DFT results

When Mn3SnN (space group Cmcm, orthorhombic) is calculated with r²SCAN, the magnetic moment is 0.00 Bohr magnetons per atom. In experiments on Mn3SnN (perovskite, Pm-3m), the saturation moment per atom is 0.396 μB (ferromagnetic, per Mn atom). When NbFe2Rh3 (space group P4/nmm) is calculated with r²SCAN, the magnetic moment is 0.00 Bohr magnetons per atom. When Ca2PdZrO6 (space group P21, monoclinic) is calculated with r²SCAN, the magnetic moment is 0.00 Bohr magnetons per atom. When BaScCo3 (space group P4/nmm, tetragonal) is calculated with r²SCAN, the magnetic moment is 0.81 Bohr magnetons per atom. We ran r²SCAN on MgIn2Ga (space group Cmc21, orthorhombic) and found that its magnetic moment is 0.00 Bohr magnetons per atom. We ran r²SCAN on AgScMoO5 (space group Cccm) and found that its magnetic moment is 0.00 Bohr magnetons per atom. We ran r²SCAN on In2Sn3Si2 (space group P-1, triclinic) and found that its magnetic moment is 0.00 Bohr magnetons per atom. We ran r2SCAN+rVV10 on NiGa2Sb3 (space group P3m1, trigonal) and found that its magnetic moment is 0.00 Bohr magnetons per atom. We ran r2SCAN+U on Ba2MnF7 (space group P21/c, monoclinic) and found that its magnetic moment is 0.00 Bohr magnetons per atom. We ran r²SCAN on CaPtH6 (space group F-43m, cubic) and found that its magnetic moment is 0.00 Bohr magnetons per atom. When FePdF4 (space group P-3, trigonal) is calculated with r2SCAN+U, the magnetic moment is 0.28 Bohr magnetons per atom. When Co6PdPt (space group P4/mmm, tetragonal) is calculated with r²SCAN, the magnetic moment is 1.53 Bohr magnetons per atom. We ran r2SCAN+U on Ni2GeO4 (space group Fd-3m) and found that its magnetic moment is 0.00 Bohr magnetons per atom. We ran r²SCAN on MnP-type FeP (space group Pnma, orthorhombic) and found that its magnetic moment is 0.00 Bohr magnetons per atom. We ran r²SCAN on Sr3Nb2CS4 (space group P21/c, monoclinic) and found that its magnetic moment is 0.00 Bohr magnetons per atom. We ran HSE on GaAlS3 (space group Pnma, orthorhombic) and found that its magnetic moment is 0.00 Bohr magnetons per atom. We ran r2SCAN+rVV10 on Bi2SbSe5 (space group P2/c, monoclinic) and found that its magnetic moment is 0.00 Bohr magnetons per atom. When BaCuO2 (space group Cmcm) is calculated with HSE, the magnetic moment is 0.25 Bohr magnetons per atom. When In6B (space group Pmmn) is calculated with r²SCAN, the magnetic moment is 0.00 Bohr magnetons per atom. When Cu5Se3 (space group P42/mnm) is calculated with r2SCAN+rVV10, the magnetic moment is 0.00 Bohr magnetons per atom. We ran r²SCAN on Y3Hf5Si5 (space group P4/mbm, tetragonal) and found that its magnetic moment is 0.00 Bohr magnetons per atom. When KCN (space group C2, monoclinic) is calculated with r²SCAN, the magnetic moment is 0.00 Bohr magnetons per atom. When NiInO3 (space group R3, rhombohedral) is calculated with HSE (remark: the magnetic order is undecided), the magnetic moment is 0.20 Bohr magnetons per atom. When Cu2MgMn3O8 (space group P4332) is calculated with r2SCAN+rVV10, the magnetic moment is 0.64 Bohr magnetons per atom. Experimentally, CuMg0.5Mn1.5O4 (alloy, spinel, Fd-3m) has a saturation moment per atom of 0.546 μB (4.2 K, treated at 700 C in N2, cooled very slowly).